Simulation summary

tetragonal Sc2AlN3 (I4/mmm), +2.4% biaxial strain in the (110) plane / LDA / E_strain: 16.28 meV/atom / ⟨σ∥⟩ (tension positive): 10.38 GPa
orthorhombic ordered AlP0.25As0.75 (Pmm2), +3% biaxial strain in the (001) plane, other dimensions held / GFN1-xTB (tight binding) / E_strain: 16.58 meV/atom / ⟨σ∥⟩ (tension positive): 3.816 GPa
hexagonal SiO2 (silica) (P6222), -1.2% biaxial strain in the (10-10) plane / r2SCAN / E_strain: 3.003 meV/atom / ⟨σ∥⟩ (tension positive): -2.692 GPa
rhombohedral GaAlO3 (R-3), -0.8% biaxial strain in the (0001) plane / PET-MAD-S 1.6+D3(BJ) (machine-learned potential) / E_strain: 1.947 meV/atom / ⟨σ∥⟩ (tension positive): -4.374 GPa
PbSnSTe (Pmmn), -1.2% uniaxial strain along [001] / PBE / E_strain: 0.655 meV/atom / stress along the uniaxial loading direction (positive for tension): -0.498 GPa
Co3NiSi8 (Pmmm), +1% biaxial strain in the (001) plane / PET-OMAD-S (machine-learned potential) / E_strain: 2.534 meV/atom / ⟨σ∥⟩ (tension positive): 3.147 GPa
monoclinic HfSnS3Se (Cm), -1% biaxial strain in the (001) plane / rev-vdW-DF2 / E_strain: 1.484 meV/atom / ⟨σ∥⟩ (tension positive): -1.000 GPa
tetragonal TlAl2CAs (P4mm), +2% biaxial strain in the (001) plane / revTPSS / E_strain: 5.965 meV/atom / ⟨σ∥⟩ (tension positive): 2.310 GPa